{"formula": "BaSrYWO6", "sg": "P2, monoclinic", "xc": "r²SCAN+U", "E_form [eV/atom]": -3.1}
{"formula": "Sr2Pt4AuSb3", "sg": "P-4m2, tetragonal", "xc": "r²SCAN", "ε′(633 nm)": 2.7, "dielectric loss factor ε″ at 633 nm wavelength": 16}
{"formula": "YScAuIn", "sg": "F-43m, cubic", "xc": "r²SCAN", "nearest-neighbour bond length d(Sc–Au) [Å]": 3.10, "nearest-neighbour bond length d(Y–Au) [Å]": 3.10, "nearest-neighbour bond length d(Y–In) [Å]": 3.10}
{"formula": "Y2IrAs", "sg": "Amm2, orthorhombic", "xc": "r²SCAN", "DOS(EF) [per eV per atom]": 0.26}
{"formula": "MgIn(BO3)2", "sg": "R-3, rhombohedral", "xc": "r²SCAN", "saturation magnetization [T]": 0.12, "spin polarization ratio at the Fermi level [%]": -100}
{"formula": "Ba2FeIrO6", "sg": "P-3m1, trigonal", "xc": "r²SCAN+U", "saturation magnetization [T]": 0.068, "spin polarization ratio at the Fermi level [%]": 22}
{"formula": "Cu5Zn3", "sg": "P4/mmm, tetragonal", "xc": "r²SCAN", "unscreened Drude plasma energy [eV]": 9.00, "minimum Drude plasma frequency over polarization directions [eV]": 8.29, "lowest plasmon energy ħω_pl [eV]": 13.36, "localised surface plasmon Q factor (−ε1/ε2) for 633 nm light": 10, "fraction of incident sunlight absorbed by an opaque specimen [%]": 14, "T_vis of a 10 nm film [%]": 60}
{"formula": "LiTaH4", "sg": "P4/mmm, tetragonal", "xc": "r²SCAN", "avg. Bader charge (Li) [e]": 0.89, "avg. Bader charge (Ta) [e]": 1.60, "avg. Bader charge (H) [e]": -0.62}
{"formula": "CaYAgTe3", "sg": "Cmcm, orthorhombic", "xc": "r²SCAN+rVV10", "energy spacing of the two uppermost valence bands [eV]": 0.01}
{"formula": "ordered Na0.5Li0.5CuF4", "sg": "I422, tetragonal", "xc": "r²SCAN", "energy spacing of the two uppermost valence bands [eV]": 0.02}
{"formula": "Bi2ZnTiO6", "sg": "P4mm, tetragonal", "xc": "r²SCAN+rVV10 shifted to the HSE06 gap", "n(0)": 2.29, "clamped-ion dielectric permittivity ε(∞)": 5.24, "refractive index n (λ = 589 nm)": 2.37, "double refraction at long wavelengths": 0.082, "birefringence value (Δn) at λ = 589 nm": 0.101, "threshold energy for direct absorption of 1 per micrometer [eV]": 3.63}
{"formula": "CsK4AuAs2", "sg": "P63/mmc, hexagonal", "xc": "r²SCAN+rVV10", "absolute value of eQV_zz/h at the arsenic nucleus [MHz]": 65.5, "highest-frequency As NQR line [MHz]": 32.8}
{"formula": "C16H12N2OS", "sg": "P-1", "xc": "r²SCAN+rVV10 shifted to the HSE06 gap", "n(0)": 1.86, "clamped-ion dielectric permittivity ε(∞)": 3.44, "refractive index n (λ = 589 nm)": 1.92, "double refraction at long wavelengths": 0.217, "birefringence value (Δn) at λ = 589 nm": 0.252, "νd": 16}
{"formula": "P3N3Br3F3", "sg": "Cmc21, orthorhombic", "xc": "r²SCAN+rVV10", "Pugh's ductility index (B/G)": 1.76, "P-wave velocity VP [km s⁻¹]": 2.54, "speed of sound (transverse waves) [km s⁻¹]": 1.45, "vm [km s⁻¹]": 1.61, "TD [K]": 177, "minimal lattice thermal conductivity (k_min) [W/m·K]": 0.41}
{"formula": "Ti2WAl", "sg": "Fm-3m, cubic", "xc": "r²SCAN", "C_abs/V of a small sphere in water (400–700 nm) [μm²/μm³]": 12, "C_abs/V of a small sphere in water (700–1350 nm) [μm²/μm³]": 3.4}
{"formula": "Pr2Cu2O5", "sg": "Pbam, orthorhombic", "xc": "r²SCAN+U", "nearest-neighbour bond length d(Cu–O) [Å]": 1.91, "nearest-neighbour bond length d(Pr–O) [Å]": 2.49}